{"compound": "GaPTe2Se2", "space_group": "P1", "method": "r²SCAN", "remark": "doubtful", "hole conductivity effective mass (directional harmonic mean) [m0]": 0.688}
{"compound": "ZnAlPO", "space_group": "Pca21", "method": "PBEsol", "hole conductivity effective mass (directional harmonic mean) [m0]": 0.794, "Voigt–Reuss–Hill shear modulus [GPa]": 39.10, "Young's modulus (Voigt–Reuss–Hill average) [GPa]": 103.3, "isotropic Poisson ratio (VRH)": 0.321, "aggregate compressional wave velocity VP [km s⁻¹]": 6.279}
{"compound": "monoclinic Ca4PAsI2", "space_group": "P2/m, No. 10", "method": "HISS+SOC", "hole conductivity effective mass (directional harmonic mean) [m0]": 0.632}
{"compound": "Hg3AsClI2", "space_group": "Pm", "method": "PBEsol", "remark": "doubtful: the gap is so narrow that the bands may be inverted", "hole conductivity effective mass (directional harmonic mean) [m0]": 0.068}
{"compound": "SnSi4Ge5", "space_group": "Imm2", "method": "LDA", "remark": "doubtful: the gap is so narrow that the bands may be inverted", "hole conductivity effective mass (directional harmonic mean) [m0]": 0.157}
{"compound": "Rb2PdF3Br", "space_group": "Amm2", "method": "PBEsol", "remark": "doubtful", "hole conductivity effective mass (directional harmonic mean) [m0]": 2.457}
{"compound": "orthorhombic Bi2SO6", "space_group": "Ccce, No. 68", "method": "PBEsol", "remark": "doubtful: two programs disagree under PBEsol", "hole conductivity effective mass (directional harmonic mean) [m0]": 1.709}
{"compound": "SrCaSi", "space_group": "P42/mmc", "method": "HLE17", "hole conductivity effective mass (directional harmonic mean) [m0]": 0.794}
{"compound": "monoclinic MgCu2SiSeTe3", "space_group": "Cm, No. 8", "method": "LDA", "hole conductivity effective mass (directional harmonic mean) [m0]": 0.240}
{"compound": "tetragonal Na2AgPO4", "space_group": "I-42m, No. 121", "method": "mBJ", "hole conductivity effective mass (directional harmonic mean) [m0]": 2.224}
{"compound": "rhombohedral Na2InYI6", "space_group": "R3, No. 146", "method": "TASK", "remark": "doubtful", "hole conductivity effective mass (directional harmonic mean) [m0]": 2.630}
{"compound": "tetragonal CaZn4S5", "space_group": "I-4m2, No. 119", "method": "r²SCAN", "hole conductivity effective mass (directional harmonic mean) [m0]": 0.870}
{"compound": "NaScS2", "space_group": "R3m", "method": "PBEsol", "hole conductivity effective mass (directional harmonic mean) [m0]": 0.490, "Voigt–Reuss–Hill shear modulus [GPa]": 29.26, "Young's modulus (Voigt–Reuss–Hill average) [GPa]": 74.59, "C11 [GPa]": 116.5, "C12 [GPa]": 34.28}
{"compound": "Sr2Ca2Zn2BiAs3", "space_group": "Cm", "method": "HISS", "hole conductivity effective mass (directional harmonic mean) [m0]": 0.195, "mixing energy relative to SrCaZnAs2 and SrCaZnBi2 in the Cmc21 structure [meV/atom]": 13.97}
{"compound": "PtSe2O8", "space_group": "C2/m", "method": "optB88-vdW", "hole conductivity effective mass (directional harmonic mean) [m0]": 4.194}
{"compound": "Sr3Bi2Se6", "space_group": "R-3m", "method": "r2SCAN+D3(BJ)", "hole conductivity effective mass (directional harmonic mean) [m0]": 0.670}
{"compound": "MgZnSi2Sb2P2", "space_group": "C2", "method": "r²SCAN", "hole conductivity effective mass (directional harmonic mean) [m0]": 0.239, "mixing energy relative to MgZnSi2P4 and MgZnSi2Sb4 in the I-4 structure [meV/atom]": 61.68}
{"compound": "monoclinic CaMnBr6", "space_group": "C2, No. 5", "method": "r2SCAN+rVV10", "remark": "doubtful", "hole conductivity effective mass (directional harmonic mean) [m0]": 1.189}
{"compound": "tetragonal LaHgAsO", "space_group": "P4/nmm, No. 129", "method": "r²SCAN", "hole conductivity effective mass (directional harmonic mean) [m0]": 0.301}
{"compound": "tetragonal Pb2AlNbO6", "space_group": "P4/mmm, No. 123", "method": "r²SCAN", "hole conductivity effective mass (directional harmonic mean) [m0]": 0.483}
{"compound": "cubic K6OTe2", "space_group": "Fm-3m, No. 225", "method": "LDA", "hole conductivity effective mass (directional harmonic mean) [m0]": 0.565}
{"compound": "monoclinic ordered NaLaSe1.5S0.5", "space_group": "Cm, No. 8", "method": "PBEsol+D3(BJ)", "hole conductivity effective mass (directional harmonic mean) [m0]": 0.929, "mixing energy relative to NaLaSe2 and NaLaS2 in the R-3m structure [meV/atom]": 2.825}
{"compound": "CsPSSe2", "space_group": "Immm", "method": "r2SCAN+SOC", "hole conductivity effective mass (directional harmonic mean) [m0]": 1.028}
{"compound": "tetragonal NaYW2O8", "space_group": "I-4, No. 82", "method": "r²SCAN", "remark": "doubtful", "hole conductivity effective mass (directional harmonic mean) [m0]": 2.193}